Simulation summary

compound & symmetry & case & method & remark & result \\
\hline
ordered Mg$_{0.5}$Hg$_{0.5}$S & Cm & +2% (001) biaxial strain, out-of-plane dimension fixed & LDA & - & energy relative to the unstrained cell 8.096 meV/atom; mean in-plane stress, positive in tension 2.643 GPa \\
Ca2Ti2As2OCl2 & I4/mmm & -1.5% biaxial strain in the (001) plane & PET-OMat-S (machine-learned potential) & - & energy relative to the unstrained cell 5.417 meV/atom; mean in-plane stress, positive in tension -3.028 GPa \\
CuNbO3 & C2/m & +1% uniaxial strain along [001] & PBEsol & - & energy relative to the unstrained cell 0.070 meV/atom; uniaxial stress, positive in tension 0.776 GPa \\
BiAs$_2$Te$_3$ & P$\bar{3}$m1 & applied [1$\bar{1}$00]–[0001] shear of +2.4% & rev-vdW-DF2 & - & energy relative to the unstrained cell 2.087 meV/atom; shear stress 0.962 GPa \\
VMnCo$_4$Ga$_2$ & R$\bar{3}$m & +3% (0001) biaxial strain, out-of-plane dimension fixed & PET-OMat-S (machine-learned potential) & - & energy relative to the unstrained cell 25.45 meV/atom; mean in-plane stress, positive in tension 10.61 GPa \\
SrTi3O7 & P21/m & +2% uniaxial strain along [100] & MACE-MPA-0 (machine-learned potential) & - & energy relative to the unstrained cell 1.484 meV/atom; uniaxial stress, positive in tension 1.823 GPa \\
NbCr$_3$Al$_2$C$_2$ & P3m1 & ε$_{biax}$ = -1% in the (0001) plane & PBEsol & - & energy relative to the unstrained cell 2.823 meV/atom; mean in-plane stress, positive in tension -3.819 GPa \\
BaFe2Se4 & I4/m & +1.5% biaxial strain in the (001) plane & PET-OMat-S (machine-learned potential) & not the ground state & energy relative to the unstrained cell 2.364 meV/atom; mean in-plane stress, positive in tension 0.984 GPa \\
moganite (SiO2) & C2/c & +3% shear strain between [010] and [001] & PET-MAD-S 1.6 (machine-learned potential) & - & energy relative to the unstrained cell 0.535 meV/atom; shear stress 0.377 GPa \\
In6S7 & P21/m & +1.6% uniaxial strain along [010], other dimensions held & PBEsol & - & energy relative to the unstrained cell 1.519 meV/atom; uniaxial stress, positive in tension 1.407 GPa \\
TiNbV2N4 & P4/mmm & +2% biaxial strain in the (110) plane & GFN1-xTB (tight binding) & - & energy relative to the unstrained cell 4.711 meV/atom; mean in-plane stress, positive in tension 4.780 GPa \\
Hf$_3$Ta$_3$Si$_4$ & Amm2 & +1% [100] uniaxial strain & PET-OMAD-S (machine-learned potential) & - & energy relative to the unstrained cell 0.850 meV/atom; uniaxial stress, positive in tension 1.607 GPa \\
GeS$_2$ & I$\bar{4}$2d & -3% [001] uniaxial strain & r2SCAN & - & energy relative to the unstrained cell 1.233 meV/atom; uniaxial stress, positive in tension -0.536 GPa \\
Ag$_6$GeSO$_8$ & I4$_1$/amd & ε$_{biax}$ = +1% in the (001) plane & SevenNet-l3i5 (machine-learned potential) & - & energy relative to the unstrained cell 0.521 meV/atom; mean in-plane stress, positive in tension 0.557 GPa \\
Ba2GaNbO6 & P4/mmm & -0.8% uniaxial strain along [100] & MACE-MPA-0 (machine-learned potential) & - & energy relative to the unstrained cell 0.585 meV/atom; uniaxial stress, positive in tension -1.702 GPa \\
Ni$_8$Zn$_5$HgGe$_2$ & Cmmm & ε$_{biax}$ = +0.8% in the (001) plane & SevenNet-0 (machine-learned potential) & - & energy relative to the unstrained cell 0.640 meV/atom; mean in-plane stress, positive in tension 1.028 GPa \\
Zr2NiS4 & Cm & -4.5% uniaxial strain along [010] & GFN1-xTB (tight binding) & doubtful: it relaxed to a cell whose proportions differ from the given one's by over 8% & energy relative to the unstrained cell 7.467 meV/atom; uniaxial stress, positive in tension -2.507 GPa \\
Ca$_4$TeSF$_4$ & Cmmm & -1.2% [010] uniaxial strain & MACE-MPA-0 (machine-learned potential) & - & energy relative to the unstrained cell 0.924 meV/atom; uniaxial stress, positive in tension -1.337 GPa \\
RuPtP & F-43m & -0.5% biaxial strain in the (110) plane & PET-OMAD-S (machine-learned potential) & - & energy relative to the unstrained cell 0.706 meV/atom; mean in-plane stress, positive in tension -1.626 GPa \\
SrZnBiF & P4/nmm & +1.5% biaxial strain in the (001) plane & r2SCAN & - & energy relative to the unstrained cell 2.572 meV/atom; mean in-plane stress, positive in tension 1.077 GPa \\
W & Pm$\bar{3}$n & -1.5% strain along the [110] axis, no transverse cell relaxation & MS1 & - & energy relative to the unstrained cell 6.231 meV/atom; uniaxial stress, positive in tension -8.126 GPa \\
delafossite AgAlO$_2$ & R$\bar{3}$m & -1.6% [1$\bar{1}$00] uniaxial strain & r2SCAN & - & energy relative to the unstrained cell 2.756 meV/atom; uniaxial stress, positive in tension -4.837 GPa \\
Ta$_3$Rh$_5$ & Cmmm & ε$_{biax}$ = +1.2% in the (010) plane & PET-OMat-S (machine-learned potential) & - & energy relative to the unstrained cell 4.031 meV/atom; mean in-plane stress, positive in tension 3.420 GPa \\
Mn$_3$AlB$_4$ & Pmmm & +2% (001) biaxial strain, out-of-plane dimension fixed & PBEsol & - & energy relative to the unstrained cell 12.47 meV/atom; mean in-plane stress, positive in tension 11.59 GPa \\